Calculated properties

Crystal, Space group, System, Method, Result
Sc4MgCu4Zn, P4/m, (211) surface, r2SCAN, work function 3.66 eV
tetragonal Be1 Se4 Zn3, P-4m2, -, r2SCAN+rVV10, volume 21.0 Å³/atom
triclinic Ca2 Cl4 I1 Li1, P-1, -, r2SCAN, bulk modulus 14 GPa
RbAsS6, Pc, -, r2SCAN+rVV10, volume 27.8 Å³/atom
hexagonal Ge1 Hf2 Te2, P6_3/mmc, -, r2SCAN+D4, "barrier to sliding 3.14 meV/Å²; barrier to sliding, at the harder gap if there are two 3.14 meV/Å²"
triclinic Be7 H4 Te5, P1, -, r2SCAN+rVV10, net moment 0.00 μB/atom
rhombohedral ordered Ga0.5Al0.5BO3, R-3, -, r2SCAN, static permittivity 9.0
orthorhombic Al1 Ca1 Pt1, Pnma, -, r2SCAN, shear modulus 34 GPa; Young's modulus 91 GPa